Within B2GP-PLYP-D3(BJ)//ωB97X-D3(BJ), dissociative electron ionisation of an isolated CoCl2Br molecule into CoCl2⁺, atomic bromine and 2 outgoing electrons (remark: not checked against measurements) is found to have an E_th (thermochemical, 0 K) of 11.78 eV.
O atom elimination from IrOF2 upon gas-phase electron capture to leave the IrF2⁻ anion was studied in PBE0-D3(BJ)//ωB97X-D3(BJ) (remark: not checked against measurements), where its E_th (thermochemical, 0 K) equals 1.56 eV.
Within r²SCAN-D4//ωB97X-D3(BJ), the gas-phase dissociative ionization e⁻ + AlMe(OSiMe3) → AlMe⁺ + OSiMe3 + 2 e⁻ (remark: not checked against measurements) is found to have an E_th (thermochemical, 0 K) of 11.91 eV.
the gas-phase dissociative electron attachment e⁻ + BF3(SMe2) → BF2(SMe2) + F⁻ was studied in B2GP-PLYP-D3(BJ)//ωB97X-D3(BJ) (remark: not checked against measurements), where its E_th (thermochemical, 0 K) equals 3.79 eV.
Within ωB97M-V//ωB97X-D3(BJ), dissociative electron attachment to gas-phase TiF4(C2H4) yielding F⁻ and TiF3(C2H4) (remark: not checked against measurements) is found to have an E_th (thermochemical, 0 K) of 1.82 eV.
Within B2GP-PLYP-D3(BJ)//ωB97X-D3(BJ), the gas-phase dissociative electron attachment e⁻ + Si2H5(NiPr2) → SiH3SiH2NCH(CH3)2 + iPr⁻ (parent molecule: (diisopropylamino)disilane) (remark: not checked against measurements) is found to have an E_th (thermochemical, 0 K) of 3.72 eV.
Within PBE0-D3(BJ)//ωB97X-D3(BJ), the gas-phase dissociative ionization e⁻ + Ru(EtCp)Me → RuMe + EtCp⁺ + 2 e⁻ (remark: not checked against measurements; a ground state's spin is unsure) is found to have an E_th (thermochemical, 0 K) of 11.57 eV.
Within B2GP-PLYP-D3(BJ)//ωB97X-D3(BJ), the gas-phase dissociative electron attachment e⁻ + Sn(dmamp)2 → Sn(dmamp) + dmamp⁻ (dmamp: 1-dimethylamino-2-methyl-2-propoxo) (remark: not checked against measurements) is found to have an E_th (thermochemical, 0 K) of 2.16 eV.
the gas-phase dissociative ionization e⁻ + BCl2(NHtBu) → BCl2⁺ + NHtBu + 2 e⁻ was studied in B2GP-PLYP-D3(BJ)//ωB97X-D3(BJ) (remark: not checked against measurements), where its E_th (thermochemical, 0 K) equals 12.84 eV.
the gas-phase dissociative electron attachment e⁻ + ReO2(NMe2) → ReO2⁻ + NMe2 was studied in ωB97M-V//ωB97X-D3(BJ) (remark: not checked against measurements), where its E_th (thermochemical, 0 K) equals 1.84 eV.
dissociative electron attachment to gas-phase CrOF3 yielding F⁻ and CrOF2 was studied in ωB97M-V//ωB97X-D3(BJ) (remark: not checked against measurements), where its E_th (thermochemical, 0 K) equals 0.07 eV.
Within r²SCAN-D4//ωB97X-D3(BJ), dissociative electron attachment to gas-phase Ru(CO)(PH3) producing Ru(CO)⁻ and PH3 (remark: not checked against measurements; a ground state's spin is unsure) is found to have an E_th (thermochemical, 0 K) of 0.17 eV.
Within PBE0-D3(BJ)//ωB97X-D3(BJ), the gas-phase ion-pair formation e⁻ + MoCl2Br → MoClBr⁺ + Cl⁻ + e⁻ (remark: not checked against measurements) is found to have an E_th (thermochemical, 0 K) of 8.94 eV.
the gas-phase dissociative electron attachment e⁻ + BiMe2 → BiMe⁻ + CH3 was studied in r²SCAN-D4//ωB97X-D3(BJ) (remark: not checked against measurements), where its E_th (thermochemical, 0 K) equals 0.62 eV.
the gas-phase dissociative electron attachment e⁻ + GeF2(NH2)2 → GeF(NH2)2⁻ + F was studied in ωB97M-V//ωB97X-D3(BJ) (remark: not checked against measurements), where its E_th (thermochemical, 0 K) equals 3.35 eV.
Within B2GP-PLYP-D3(BJ)//ωB97X-D3(BJ), O atom elimination from TeOBr2 upon gas-phase electron capture to leave the TeBr2⁻ anion (remark: not checked against measurements) is found to have an E_th (thermochemical, 0 K) of 0.85 eV.
Within CCSD(T)//ωB97X-D3(BJ), H atom elimination from TaH2F3 upon gas-phase electron capture to leave the TaHF3⁻ anion (remark: not checked against measurements) is found to have an E_th (thermochemical, 0 K) of 1.49 eV.
electron-impact ion-pair formation from gas-phase PH(NH2) giving P(NH2)⁺ and H⁻ was studied in ωB97M-V//ωB97X-D3(BJ) (remark: not checked against measurements; a structure keeps a stray imaginary mode), where its E_th (thermochemical, 0 K) equals 9.88 eV.
the gas-phase dissociative electron attachment e⁻ + SiH2(NEt2) → SiH(NEt2)⁻ + H was studied in r²SCAN-D4//ωB97X-D3(BJ) (remark: not checked against measurements), where its E_th (thermochemical, 0 K) equals 2.06 eV.
the gas-phase dissociative ionization e⁻ + WHCl3 → WHCl2 + Cl⁺ + 2 e⁻ was studied in PBE0-D3(BJ)//ωB97X-D3(BJ) (remark: not checked against measurements), where its E_th (thermochemical, 0 K) equals 17.25 eV.
Within ωB97M-V//ωB97X-D3(BJ), the gas-phase dissociative electron attachment e⁻ + GeMe3F → GeMe2F + CH3⁻ (remark: not checked against measurements) is found to have an E_th (thermochemical, 0 K) of 3.41 eV.
Within PBE0-D3(BJ)//ωB97X-D3(BJ), the gas-phase ion-pair formation e⁻ + MoOClI → MoOCl⁺ + I⁻ + e⁻ (remark: not checked against measurements) is found to have an E_th (thermochemical, 0 K) of 8.46 eV.
Within r²SCAN-D4//ωB97X-D3(BJ), the gas-phase dissociative electron attachment e⁻ + MnCpF → MnCp⁻ + F (remark: not checked against measurements) is found to have an E_th (thermochemical, 0 K) of 5.08 eV.
Within B2GP-PLYP-D3(BJ)//ωB97X-D3(BJ), the gas-phase ion-pair formation e⁻ + MeSO3H → CH2SO2OH⁺ (as loosely held pieces) + H⁻ + e⁻ (parent molecule: methanesulfonic acid) (remark: not checked against measurements; DFT may falsely share the charge between the ion's pieces) is found to have an E_th (thermochemical, 0 K) of 10.54 eV.
Within ωB97M-V//ωB97X-D3(BJ), the SnF3⁻ + NH2⁺ ion-pair channel of gas-phase SnF3(NH2) under electron impact (remark: not checked against measurements) is found to have an E_th (thermochemical, 0 K) of 10.07 eV.
the gas-phase dissociative electron attachment e⁻ + HC3N → NCC + CH⁻ (parent molecule: cyanoacetylene) was studied in CCSD(T)//ωB97X-D3(BJ) (remark: not checked against measurements), where its E_th (thermochemical, 0 K) equals 7.96 eV.
the GeCl2⁻ + C2H4⁺ ion-pair channel of gas-phase GeCl2(C2H4) under electron impact was studied in B2GP-PLYP-D3(BJ)//ωB97X-D3(BJ) (remark: not checked against measurements), where its E_th (thermochemical, 0 K) equals 9.14 eV.
the gas-phase dissociative ionization e⁻ + HfMeCl → HfCl⁺ + CH3 + 2 e⁻ was studied in CCSD(T)//ωB97X-D3(BJ) (remark: not checked against measurements; spin-contaminated), where its E_th (thermochemical, 0 K) equals 10.06 eV.
the NO⁺ + Co(CO)2(N2) + 2e⁻ fragmentation channel of gas-phase Co(CO)2(NO)(N2) under electron impact was studied in B2GP-PLYP-D3(BJ)//ωB97X-D3(BJ) (remark: not checked against measurements; spin-contaminated), where its E_th (thermochemical, 0 K) equals 11.22 eV.
Within CCSD(T)//ωB97X-D3(BJ), dissociative electron attachment to gas-phase AsCl3 yielding Cl⁻ and AsCl2 (remark: not checked against measurements) is found to have an E_th (thermochemical, 0 K) of -0.40 eV.
the gas-phase dissociative ionization e⁻ + Sn(NHMe)(NEtMe) → Sn(NHMe) + NEtMe⁺ (rearranged) + 2 e⁻ was studied in r²SCAN-D4//ωB97X-D3(BJ) (remark: not checked against measurements), where its E_th (thermochemical, 0 K) equals 7.80 eV.
Within CCSD(T)//ωB97X-D3(BJ), the EI fragmentation pathway LaO + e⁻ → La⁺ + O + 2e⁻ (gas phase) (remark: not checked against measurements; an atom's spin-orbit lowering may be too small) is found to have an E_th (thermochemical, 0 K) of 13.59 eV.